We ran r2SCAN on CsCu₂Sc₃Se₆ in No. 12 and found that its atomic volume is 24.4 Å^3/atom.